| crystal | symmetry | system | functional | remark | result |
|---|---|---|---|---|---|
| α-cristobalite SiO2(101) with 2.4 OSiMe3 and 2.4 OH per nm² | - | reaction O-H* + WF6 → O-WF5* + HF (first ligand exchange), 1.63 nm² cell | r2SCAN+rVV10 | - | slab HOMO energy vs. vacuum after reaction (any gas-phase product removed) -6.91 eV; post-reaction slab LUMO (vs. vacuum, any volatile product removed) -4.72 eV; post-step minus pre-step surface dipole moment per cell (outward positive, any released gas excluded) -0.29 e Å |
| a-InZnO (In:Zn = 1:2) | - | Zn atom (bonded to 4 O; 2.52 Å from the defect) at interstitial H (charge -1; as a hydroxyl; nearest metals Zn at 2.3 Å, Zn at 2.5 Å, In at 2.6 Å, In at 2.6 Å and In at 2.8 Å) | r2SCAN | not checked against measurements; a learned potential made the glass; it may ionize in a larger cell; metals trap two of the electrons, and in HSE06 such forms are almost never as stable as charge +1; includes a lasting rearrangement of the glass; without the cell's charged background, about 0.2 eV higher per unit of positive charge; with the core hole its sign may differ | initial-state Zn 1s core-level shift (CLS) from the mean Zn binding energy in the defect-free film -0.05 eV; Zn 1s binding energy shift in the initial-state approximation, relative to the same atom without the defect 0.30 eV |
| bare β-Ga2O3(010) | - | ordered monolayer of the thiol C4H10S (R-SH → RS* + H*, R = butyl, H* on a surface anion), Γ = 4.37 molecules nm⁻², 3/cell | BEEF-vdW on rev-vdW-DF2 geometries | this kind of calculation missed its lab check; such changes were mostly too negative | Φ_coated − Φ_uncoated (step in E_vac at zero band bending) -1.40 eV |
| Ir(MeCp)(chd) adsorbed on Ir(211) precovered with 7.7 CO per nm² | - | 1.82 nm² cell, chd: 1,3-cyclohexadiene | optB88-vdW//rev-vdW-DF2 | the same calculation in rev-vdW-DF2 missed its lab check on clean surfaces; an adsorbate's ring lies on the surface, and has nearly left its metal | binding energy to the surface (negative if bound) -1.60 eV |
| trimolybdenum silicide | Pm-3n | silicon-site chromium | PBEsol on r2SCAN geometries | not checked against measurements | solution energy of Cr relative to bulk Cr and bulk Si 2.22 eV |
| β-Si3N4(10-10) slab capped with 4.5 NH2/nm² and 4.5 NH/nm² | - | etch step (*N)3Si(NH2) + HF(g) + NH3(g) → (*N)3SiF + NH3(g) + NH3(g) (HF replacing NH2, with NH3 as the proton's relay), simulation cell of 1.32 nm² | HSE06-D3(BJ)//r2SCAN+rVV10 | r2SCAN+rVV10 missed its lab check on barriers | Ea (from the adsorbed state) 0.90 eV |
| wurtzite CdSe, space group P6₃mc (No. 186), doped with Ga at 2.78% of the Cd sites (4.9×10^20 cm^-3) | - | neutral dopant repeated periodically, cell clamped at the dopant-free r2SCAN+rVV10 lattice, SO coupling ignored | r2SCAN | not checked against measurements | penetration of the Fermi level into the conduction band 1.053 eV |
| antimony-doped α-Ga2O3, R-3c, with Sb substituting for 1.56% of the Ga atoms (6.5×10²⁰ /cm³) | - | non-SOC calculation, ordered array of neutral impurities, host at its undoped r2SCAN lattice constants | TASK on r2SCAN geometries | not checked against measurements | doping-induced shift of the lowest level of the split conduction band edge -1.808 eV; fraction of conduction-band-edge spectral weight in the lowest of the split levels 13 %; ΔEC on doping, 2nd-lowest sublevel of the split edge 0.173 eV; spectral weight (split conduction band edge, 2nd-lowest level) 87 % |
| hydroxylated (001) face of monoclinic-phase ZrO2 bearing 7.5 bridging OH groups per square nanometer | - | N atom (in C6H18HfN3; bonded to 2 C and Hf, and to Zr of the surface) of the adsorbed product of the step O-H* + Hf(NMe2)4 → O-Hf(NMe2)3* + HNMe2, adsorbed at a surface density of 0.93 × 10¹⁴ per cm² | PBEsol ΔSCF on r2SCAN+rVV10 geometries | not checked against measurements; the product may have lower forms | shift of the nitrogen 1s binding energy from that of nitrogen bonded to 2 C and one Hf in tetrakis(dimethylamino)hafnium vapour -0.17 eV |
| an O vacancy near the interface of amorphous SiO2 on monolayer MoS2 | - | 4.5 Å into the amorphous SiO2 from interface 1, total charge 0, reaction: Si-Si + H2O → Si-OH + H-Si | HSE06+D3(BJ) | one path at one site in one model; may include a change elsewhere in the stack; the products have a lower arrangement; not checked against measurements | reverse energy barrier 2.76 eV |
| V_O–2H complex near the interface of m-HfO2(001) on a-SiO2 | - | 0.2 Å from interface 1 in m-HfO2 | HSE06 | one site in one model; the defect moves or rebonds away from this site; the passivant doesn't stay bonded at the defect; not checked against measurements | binding energy (positive if bound) relative to 2 free H atoms (Fermi level at the VBM of monoclinic HfO2) 10.03 eV; binding energy (positive if bound) relative to 2 free H atoms (Fermi level at mid-gap of monoclinic HfO2) 4.34 eV |
| the reaction MoH2Cp2* → MoHCp2* + H* on Mo(111) | - | - | harmonic transition-state theory on r2SCAN+rVV10//rev-vdW-DF2 | the same calculation in rev-vdW-DF2 missed its lab check on barriers; an adsorbate's ring lies on the surface, and has nearly left its metal; it probably has a faster way to split | log₁₀ of the forward rate constant kf (s⁻¹) at 200 °C 13.0; log₁₀ of the forward rate constant kf (s⁻¹) at 300 °C 13.1; log₁₀ of the forward rate constant kf (s⁻¹) at 400 °C 13.1; log10 of the backward rate constant in site⁻¹ s⁻¹ at 300 °C and unit coverages 12.8 |
| otherwise Cl-terminated Ge(001)-(2×1) | - | reaction SnCl2(g) → SnCl2* (addition to dangling bonds; the Sn atom bridges the two sites) at the two atoms of one dimer (bare Ge and bare Ge), A = 2.56 nm² per surface cell | rev-vdW-DF2//r2SCAN+rVV10 | not checked against measurements; one of the step's bonds has already formed | adsorption energy of the reactant before it reacts (negative values mean binding) -0.63 eV |
| a Ge vacancy near the interface of SiO2 on Ge(001) | - | 4.9 Å into the Ge from interface 1, at a site bonded to 4 Ge | r2SCAN | one site in one model; one charge is only metastable; a nearby site is lower; a lower state of another sort isn't counted; not converged with the cell's size; the same calculation in HSE06 missed its lab check | Et − Ev (-3/-4), Ge 0.82 eV |
| o-hafnium oxide | Pca21 | titanium–oxygen defect pair (Ti_Hf–O_i), charge +2, at a 3-fold site of O, C1 symmetry, local vibrational mode: the highest of 2, mainly a stretch of O-O | HSE06 at r2SCAN's lattice | its lab check passed, but had no case like this | vibrational frequency in the harmonic approximation 996 cm^-1 |
| reaction AlH3(N(CH3)3)* → AlH3* + N(CH3)3* on Al-terminated γ-TiAl(110) precovered with 3.7 N(CH3)2 per nm² | - | in-plane cell area 1.37 nm² | r2SCAN+rVV10//rev-vdW-DF2 | the same calculation in rev-vdW-DF2 missed its lab check on clean surfaces' barriers; the barrier may be far too high, as the path may not begin at the reactant's lowest pose; the layer rearranges into a higher form than its reference, and a lower one may exist; the barrier may be far too high, as the top wasn't joined to the reactant; no saddle, as the path falls straight to the products; the slab's lower magnetic state isn't used | maximum energy along the proposed reaction path, relative to the gas-phase reactant -0.94 eV |
| the gas-phase silylation Pt(acac)2 + SiHCl3 → Pt(SiCl3)(acac) + Hacac | - | Hacac: acetylacetone (enol), acac: acetylacetonate | r2SCAN-D4//ωB97X-D3(BJ) | not checked against measurements; an atom bridges the metal and another atom in the product | ΔH_rxn at 298 K 44.0 kJ mol⁻¹ |
| the gas-phase ligand exchange TiHF3 + AlH3 → TiH2F2 + AlH2F | - | - | collision-limit rate theory on ωB97M-V//ωB97X-D3(BJ) | not checked against measurements; no saddle was found, and the real rate may be far lower; one step's saddle wasn't found in DFT | log₁₀ of the upper-bound fraction of reactive collisions at 100 °C (infinite-pressure limit) -2.7; log₁₀ of the upper-bound fraction of reactive collisions at 200 °C (infinite-pressure limit) -1.9; log₁₀ of the upper-bound fraction of reactive collisions at 300 °C (infinite-pressure limit) -1.5; log₁₀ of the upper-bound fraction of reactive collisions at 400 °C (infinite-pressure limit) -1.1 |
| surface obtained by adding 13.5 F atoms per nm² to pristine Si(100) with tilted dimers in p(2×2) order | - | one impact of a neutral 75 eV Ar atom, normal incidence, aimed at a point 0.1 Å from the middle of the widest gap between the top atoms, trajectory passing 1.44 Å from F 0.5 Å below the top and 0.89 Å from Si 3.5 Å below the top, slab at 0 K, depth measured down from the host's highest atom, negative above it | r2SCAN molecular dynamics | the slab is thin for this impact; one trajectory, not a mean | depth of the projectile at t = 511.3 fs 4.39 Å |
| wurtzite gallium nitride | P63mc | aluminum–manganese defect pair (Al_Ga–Mn_Ga), charge +1, spin 3/2, about C1 symmetry, nucleus: Al with 4 N at 1.88 to 1.90 Å, part of the defect, 3.21 Å from the atom with the most spin | DD-PBE0 on HSE06 geometries | - | spin-up minus spin-down electron count in the atom's Voronoi cell 0.013 electrons |
| bixbyite In2O3 | Ia-3 | Mo on In's site next to interstitial O, charge 0, spin 1/2, on the In site with 6 O at a mean 2.19 Å, about C1 symmetry, nucleus: In with 6 O at 2.12 to 2.22 Å, 3.32 Å from the atom with the most spin | r2SCAN on HSE06 geometries | the isotropic part lacks core polarization | Fermi contact hyperfine parameter a of ¹¹⁵In 140 MHz; anisotropic ¹¹⁵In hyperfine interaction constant b (A∥ = a + 2b) 1.67 MHz |
| t-phase HfO2 (P42/nmc) with 12.5 cation % Y filled layer by layer into adjacent cation planes stacked along [010] of the polar phase and compensating vacancies at 3.12% of the O positions | - | no external stress, supercell composition Hf28Y4O62 | PBEsol | the tetragonal cell is distorted, and is tetragonal only on average | pseudocubic lattice parameter, shortest axis 5.101 Å; middle pseudocubic lattice parameter 5.108 Å; longest edge of the pseudocubic cell 5.130 Å |
| initially bare amorphous InGaZnO4, then modified (O replaced by 2 F: 0.9 per nm²) | - | recoil ejection of InF from the surface, kick along the outward normal to the group InF as a whole with ligands that it shared with its neighbours, which has 3 In-O and 1 F-Ga bonds to the surface and whose In lies 1.10 Å below the highest atom, 1.16 nm² cell at 0 K | r2SCAN molecular dynamics | not checked against measurements; a learned potential made the glass; the threshold for a recoil of one of its atoms alone could be quite different | Eth for recoil ejection 12.8 eV; ratio of threshold recoil energy to frozen-atom removal energy 1.76 |
| amorphous In-Ga-Zn oxide (In:Ga:Zn = 5:1:3) | - | O atom (bonded to 4 In; 3.47 Å from the defect) at an O vacancy (charge +2; the missing O was bonded to 2 In and 2 Zn; nearest metals Zn at 1.8 Å, Zn at 2.0 Å, In at 2.4 Å, In at 2.4 Å and Ga at 3.1 Å) | r2SCAN | such values missed their lab check; a learned potential made the glass; includes a lasting rearrangement of the glass | C_Q(¹⁷O) -3.71 MHz; quadrupole asymmetry parameter η 0.88 |
| a-GaZnO (Ga:Zn = 1:5) | - | Zn atom (neighbours O at 1.89, 1.94 and 1.98 Å; nearest metal Zn at 2.65 Å; 1.91 Å from the defect) at an O vacancy holding one H (charge 0; as H on metal; the missing O was bonded to 4 Zn; nearest metals Zn at 1.9 Å, Zn at 2.0 Å, Zn at 2.1 Å, Zn at 2.4 Å and Zn at 3.6 Å) | LAK on r2SCAN geometries | not checked against measurements; a learned potential made the glass; the isotropic part lacks core polarization; this form is never the stable one in HSE06 | isotropic part of the ⁶⁷Zn hyperfine interaction 163 MHz; ⁶⁷Zn hyperfine tensor eigenvalue closest to zero 150 MHz; intermediate-magnitude principal component of the zinc-67 hyperfine interaction 153 MHz; principal ⁶⁷Zn HFCC (largest in magnitude) 184 MHz |
| cyclo-CH(SiCl3)CHCHCHCH adsorbed on the Si/Ti-terminated Ti5Si3(0001) surface | - | - | detailed balance with unit sticking on r2SCAN+rVV10//rev-vdW-DF2 | the same calculation in rev-vdW-DF2 missed its lab check on binding energies; run without spin, with rev-vdW-DF2's change with spin added; the program warned about an electronic state | log10 of the rate constant for desorption in s⁻¹ at 200 °C -6.4; log10 of the rate constant for desorption in s⁻¹ at 300 °C -2.0; log10 of the rate constant for desorption in s⁻¹ at 400 °C 1.0 |
| the gas-phase abstraction Ti(N(CH3)2)2Cl2 + SiH3 → Ti(N(CH3)2)2Cl + SiH3Cl | - | - | transition-state theory with Eckart tunneling on r2SCAN-D4//ωB97X-D3(BJ) | not checked against measurements; overstated, as the saddle lies below the reactants | log10(k∞/cm³ molecule⁻¹ s⁻¹) at 100 °C -16.1; log10(k∞/cm³ molecule⁻¹ s⁻¹) at 200 °C -15.8; log10(k∞/cm³ molecule⁻¹ s⁻¹) at 300 °C -15.5; log10(k∞/cm³ molecule⁻¹ s⁻¹) at 400 °C -15.3 |
| planar-constrained hexagonal h-AlN with 8.33% of the cations replaced by Ca and 8.33% by Hf | - | εxx = εyy = +2% referred to the wurtzite phase's (0001) plane, one SQS realization, Al40Ca4Hf4N48 | LDA | not checked against measurements | a-axis lattice constant 3.249 Å; c-axis lattice parameter 4.381 Å |
| non-polar Pbcn phase of Hf0.5Zr0.5O2 with 12.5% of the cations replaced by Al and 6.25% by W | - | no applied stress, one SQS realization with cell contents Hf13Zr13Al4W2O64 | PBEsol | not checked against measurements | relative energy with respect to the ferroelectric Pca2_1 phase -2.0 meV per formula unit |
| C3≡Si• dangling bond near the SiO2/4H-SiC(11-20) interface | - | 0.8 Å into the 4H-SiC from interface 1, total charge 0, reaction: Si-H + H′2 → Si-H′ + HH′ | RPBE + transition-state theory with a kT/h prefactor | one path at one site in one model; an end point may not be fully relaxed; the same calculation in HSE06 missed its lab check | log₁₀ of the forward reaction rate (s⁻¹) including zero-point energy at 125 °C -20.2; log₁₀ of the forward reaction rate (s⁻¹) including zero-point energy at 400 °C -6.4 |
| 4H-silicon carbide | P63mc | nickel interstitial, 4H structure, +1 charge state, spin moment 1 μB | PBEsol | rough, as its electronic state depends on the k-points | Ni–Si distance (3rd nearest Si atom) 2.27 Å; Ni–Si distance (4th nearest Si atom) 2.29 Å; Ni–Si distance (5th nearest Si atom) 2.30 Å; Ni–Si distance (6th nearest Si atom) 2.33 Å |
| initially bare Ru(10-10), after adsorbing 2.2 S per nm² | - | removal of one surface atom as Ru(g), 0.92 nm² cell | rev-vdW-DF2//r2SCAN+rVV10 | not checked against measurements; an upper bound; r2SCAN+rVV10's magnetism here may be an artefact | energy of removal at the most favourable site found, using surface ligands where any are needed 8.10 eV |